Simulation summary

Sc₆AlInN₈ in P2, no. 3 was studied in TPSS (remark: doubtful: it includes the strain energy of another functional's geometry), where its energy of mixing from Sc3InN4 and Sc3AlN4 in the P2/c structure equals 14.83 meV/atom.